crystal & space group & case & functional & remark & E_form [eV/atom] & measured \\
\hline
monoclinic Mg2Cd2TeSe3 & Pm, #6 & - & WC & doubtful: it includes the strain energy of another functional's geometry & -0.8 & - \\
triclinic C10H12N2O4 & P-1, #2 & - & r2SCAN+D3(BJ) & doubtful: it includes the strain energy of another functional's geometry & -0.4 & - \\
orthorhombic FeSc2Si2 & Immm, #71 & - & HSE06 hybrid DFT & - & -0.5 & - \\
In3Ga4AlAs8 & Pm & - & DFT (PBEsol) & - & -0.3 & - \\
tetragonal Ca2IrO4 & I4/mmm, #139 & - & BLYP & doubtful: it includes the strain energy of another functional's geometry & -2.0 & - \\
hexagonal Ga2Te3 & P61, #169 & - & r2SCAN meta-GGA & - & -0.4 & Ga2Te3 (F-43m): formation enthalpy -199 kJ/mol (298 K, calorimetry) \\
rhombohedral Y5Ti3N8 & R-3m, #166 & C2/m configuration, 50% heteroatomic pairs & TM & doubtful: it includes the strain energy of another functional's geometry & -1.7 & - \\
rhombohedral Sc3Y2Ga2N7 & R3m, #160 & - & WC & doubtful: it includes the strain energy of another functional's geometry & -1.6 & - \\
TaWSi2 & R-3m & - & r2SCAN+SOC & doubtful: it includes the strain energy of another functional's geometry & 0.3 & - \\
trigonal SnW3S7Te & P3m1, #156 & - & DFT-LDA & doubtful: it includes the strain energy of another functional's geometry & -0.6 & - \\
monoclinic Ag2Sb2MnSe6 & C2/c, #15 & - & MACE-MPA-0 (machine-learned potential) & - & -0.3 & - \\
orthorhombic AlAs & Cmcm, #63 & - & WC & - & -0.2 & AlAs (F-43m): formation enthalpy -27.8 kcal/mol (298 K) \\
hexagonal Ca2PdCuP2 & P-6m2, #187 & - & OFR2 & - & -1.0 & - \\
cubic IrAu7 & Fm-3m, #225 & - & vdW-DF2 & - & 0.2 & - \\
rhombohedral SrCaIr3Rh & R-3m, #166 & R-3m configuration, 75% heteroatomic pairs & DFT (PBEsol) & - & -0.3 & - \\
Ba4YSbO8 & Cmmm & - & SevenNet-0 (machine-learned potential) & - & -2.7 & - \\
double perovskite Ba2ZnMoO6 & - & - & optB88-vdW & doubtful: it includes the strain energy of another functional's geometry & -2.8 & - \\
PbNi2Cl6 & P-31m & - & DFT-LDA & doubtful: it includes the strain energy of another functional's geometry & -0.9 & - \\
monoclinic Zn2Pb2As3P & C2, #5 & - & DFT (PBEsol) & - & 0.0 & - \\
tetragonal Y4AlAs5 & I4/m, #87 & - & HSE06 hybrid DFT & doubtful: it includes the strain energy of another functional's geometry & -1.4 & - \\
rhombohedral Hf3Sn2O10 & R-3m, #166 & - & DFT (PBEsol) & - & -2.7 & - \\
hexagonal Hf4C2AsS & P-6m2, #187 & - & DFT (PBEsol) & - & -1.2 & - \\
trigonal HfZrNi2Au2Al2 & P3m1, #156 & - & DFT-LDA & - & -0.7 & - \\
cubic Au4CuIn & F-43m, #216 & - & HSE06 hybrid DFT & doubtful: it includes the strain energy of another functional's geometry & 0.1 & - \\
monoclinic CaTiF5 & C2/c, #15 & - & r2SCAN+D3(BJ) & - & -3.9 & - \\
Mn2Hf3Si4 & C2/m & - & PET-OMat-S (machine-learned potential) & - & -0.6 & - \\
RuAl2 & Fddd & - & DFT (PBEsol) & - & -0.7 & - \\
Mg4Pd2GaAl & P-62m & - & DFT (PBEsol) & - & -0.5 & - \\
tetragonal VNb2Mn3 & I4/mmm, #139 & - & r2SCAN meta-GGA & - & 0.0 & - \\
monoclinic As2Se5 & C2/m, #12 & - & r2SCAN+D3(BJ) & doubtful: it includes the strain energy of another functional's geometry & 0.0 & - \\
orthorhombic TbRu2GeC & Cmcm, #63 & - & r2SCAN meta-GGA & doubtful: it includes the strain energy of another functional's geometry & -0.6 & - \\
RbYIn2Cl6 & R3 & - & r2SCAN+rVV10 & doubtful: it includes the strain energy of another functional's geometry & -1.9 & - \\